First-principles data

formula; theory; B-L bond length in the reactant (L = leaving ligand, bound through C) [angstrom]; total Mayer-Wiberg bond order to the leaving ligand; relaxed force constant (1/compliance constant) of the scissile bond [N/m]; Σq_Bader over the atoms of the leaving ligand, reactant state [e]; vertical bond dissociation energy, electronic energy only [kJ mol⁻¹]
gas-phase reaction B(CH2SiMe3)Cl2 → BCl2 + CH2SiMe3; PBE0-D3(BJ); 1.528; 1.10; 410; -0.60; 513
gas-phase reaction B(vinyl)Cl2 → BCl2 + vinyl; PBE0-D3(BJ); 1.536; 1.06; 424; -0.63; 515
gas-phase reaction BMe3 → BMe2 + Me; PBE0-D3(BJ); 1.568; 1.03; 368; -0.67; 487
gas-phase reaction B(nBu)Cl2 → BCl2 + nBu; PBE0-D3(BJ); 1.556; 1.02; 380; -0.60; 478
gas-phase reaction B(CF3)Cl2 → BCl2 + CF3; PBE0-D3(BJ); 1.617; 0.88; 342; -0.69; 422
gas-phase reaction BEt2 → BEt + Et; PBE0-D3(BJ); 1.545; 1.08; 373; -0.68; 382
gas-phase reaction BH2Et → BH2 + Et; PBE0-D3(BJ); 1.548; 1.08; 377; -0.65; 483